Calculated properties

According to HSE06//r2SCAN+rVV10, β-Si3N4(10-10) with 4.5 NH2 and 4.5 NH per nm², after replacing 3.0 NH2 per nm² by Cl (1.32 nm² cell) has a shift of the vacuum level from the unmodified surface (against the potential deep in the slab) of 1.10 eV. At the r2SCAN + T-matrix and Boltzmann transport level, a F_i center in diamond (carbon) (charge -1, no free-carrier scattering, 1e20 defects/cm³) (remark: this method missed its lab check on dopants that give free carriers; may not be converged in the phonon mesh; rough, as an atom is too loosely held to be harmonic) shows a lattice thermal conductivity at 300 K (free paths limited by boundaries to 20 nm) of 64.7 W/(m K), a lattice thermal conductivity at 300 K (free paths limited by boundaries to 100 nm) of 195 W/(m K) and a lattice thermal conductivity at 300 K (free paths limited by boundaries to 1000 nm) of 506 W/(m K). According to PBEsol on rescaled r2SCAN geometries, the chlorine-fluorine complex with each atom occupying its own ruthenium vacancy in an off-centre position in Ru (ruthenium) [P63/mmc] (96-site supercell, 2.42 Å apart, on lattice sites 2.65 Å apart, sharing no host neighbours, Cl beside 4 Ru, F beside 2 Ru) (remark: the same calculation in r2SCAN missed its lab check on indium's pairs in Cu and Ag; may include binding to the vacancies beside the guests) has a binding energy (positive if they attract) of 1.389 eV. According to DFT (r2SCAN), an O atom (bonded to 2 In and 2 Zn at 2.01 to 2.09 Å) in amorphous InZnO_x (In/Zn = 5/1) (defect-free, quenched sample 3) (remark: such values missed their lab check; a learned potential made the glass) has a quadrupole coupling C_Q of ¹⁷O of 3.15 MHz and a field-gradient asymmetry η of 0.20. According to RPBE//rev-vdW-DF2, the elementary step AlH3* → AlH2* + H* on D0₂₃-type ZrAl3(110) with Al termination has an activation barrier from the adsorbed reactant of 0.35 eV and an energy of the transition state relative to the gas-phase reactant of -1.48 eV. According to DFT (r2SCAN), a freestanding (110) thin film (t = 0.64 nm) of OsAl [Pm-3m] (3 atomic layers) (remark: this method missed its lab check on elements' work functions) has a work function of 4.85 eV. At the DFT (r2SCAN) level, a Ga atom (bonded to 5 O; to 4 O without the defect; 3.16 Å from the defect) at an O vacancy with two H 4.0 and 5.8 Å away (charge +2; as one H on metal and a hydroxyl; the missing O was bonded to 3 Ga; the metals nearest to the vacant site are Ga at 2.1 Å, Ga at 2.2 Å, Ga at 2.6 Å, Ga at 2.8 Å and Ga at 3.0 Å) in amorphous InGaO_x (In/Ga = 1/5) (remark: not checked against measurements; a learned potential made the glass; includes a lasting rearrangement of the glass; without the cell's charged background, about 0.2 eV higher per unit of positive charge; with the core hole its sign may differ) shows an initial-state Ga 1s binding-energy shift (relative to its element's mean in the defect-free film) of 0.47 eV and an initial-state Ga 1s binding-energy shift (relative to the same atom without the defect) of 0.46 eV. According to r2SCAN+rVV10, the Au_6 cluster on a 1T-PtSe2 monolayer (lowest heaped or upright form) has a shortest Au-Au distance within the cluster of 2.64 Å, a shortest distance to a surface Se atom of 2.53 Å, a net Bader charge on the cluster of -0.17 e, a net Hirshfeld spin moment on the cluster of 0.0 μB and an adhesion energy against the free cluster frozen in this shape (positive if bound) of 3.88 eV. According to r2SCAN+rVV10, the band of the Mo-Cl stretch of Cl bonded to Mo (one mode per cell) at the reacting site after the step MoO2Cl2 → MoO2Cl* + Cl* on bare C-type (bixbyite) In2O3(111) (1.8 nm² cell) (remark: not checked against measurements; other bonds also changed, which the equation doesn't show; noisy force constants; the product may have lower forms) has an infrared intensity (per cell, field normal to the surface) of 79 km/mol. At the r2SCAN+rVV10 level, the etch step (*Ge)2(*GeCl)GeCl + F(g) → (*Ge)2GeClF + *GeCl• (F• breaking the Ge-Ge dimer bond) on Ge(100)(2×1)-Cl, one Cl atop each dimer atom (1.28 nm² cell) (remark: its electronic state is in doubt; the saddle covers only a later part of the step) shows a zero-point correction to the activation barrier (from the start of the path) of -0.01 eV and a zero-point correction to the transition-state energy (relative to the separated reactants) of 0.03 eV. According to hybrid DFT (HSE06), the (S_As–H_i) defect complex in cubic gallium arsenide (net spin 0 μB at charge +2 and 1 μB at charge +1, in a metastable form at charge +2) (remark: one charge is never the lowest (negative U); the pair isn't bound at some charges; such energies were too low in their lab check) has a vertical emission energy if radiative (electron capture at charge +2) of 0.22 eV and a vertical photoionization energy (hole release from charge +2) of 1.13 eV. According to PBEsol on HSE06 geometries, the (Ca_Y–Ge_Y) defect complex in cubic yttrium oxide (charge +2, spin 1, on the Y site with 6 O at a mean 2.28 Å and the Y site with 6 O at a mean 2.28 Å, about C1 symmetry, nucleus: O with 4 Y at 2.21 to 2.37 Å, 6.49 Å from the atom with the most spin) has an isotropic ¹⁷O hyperfine coupling a of -5.96 MHz, an axial ¹⁷O hyperfine coupling b (A∥ = a + 2b) of -11.3 MHz, a quadrupole coupling eQVzz/h of ¹⁷O of -2.27 MHz and a net spin on the atom (in its Voronoi cell) of 0.148 electrons. At the DFT (r2SCAN) level, Pt [Fm-3m] (in tension along [100], other stresses relaxed) (remark: a lower, probably false magnetic state was set aside; past the first instability in r2SCAN) shows a transverse strain (perpendicular to the load and to [010], at 37.5% tensile strain) of -7.4 % and a transverse strain (perpendicular to the load and to [010], at 40% tensile strain) of -7.5 %. According to DD-PBE0 on HSE06 geometries, a Ta_Al center in corundum (alumina) (charge 0, spin 1, about C3 symmetry, nucleus: Al with 6 O at 1.81 to 1.99 Å, 3.25 Å from the atom with the most spin, mean of 3 alike) (remark: the isotropic part lacks core polarization) has an isotropic ²⁷Al hyperfine coupling a of 8.60 MHz and an axial ²⁷Al hyperfine coupling b (A∥ = a + 2b) of 0.65 MHz. According to LAK on r2SCAN geometries, an O atom (bonded to 2 In, 1 Ga and 1 Zn; to 1 In, 1 Ga and 1 Zn without the defect; 2.92 Å from the defect) at an O vacancy holding two H (charge 0; as two H on metals; the missing O was bonded to 1 In, 1 Ga and 1 Zn; nearest metals Ga at 1.8 Å, Zn at 1.9 Å, In at 2.2 Å, Ga at 3.2 Å and Ga at 3.5 Å) in amorphous 3:2:1 indium-gallium-zinc oxide (remark: such values missed their lab check; a learned potential made the glass; the sign means little, as η is near 1) has a quadrupole coupling C_Q of ¹⁷O of 3.29 MHz. At the HSE06-D3(BJ)//r2SCAN+rVV10 with a CCSD(T) cluster correction level, the reaction GeCl3* + H* → GeCl2* + HCl(g) (elimination from an adsorbed fragment; the group's Cl leaves with the other site's H) at the two atoms of one dimer (Si-GeCl3 and Si-H) on otherwise H-covered Si(001)-2×1 (2.36 nm² cell) (remark: not checked against measurements; the path's product lies well above the lowest; the saddle may be that of another motion) shows a reverse barrier (from the adsorbed products) of 0.05 eV.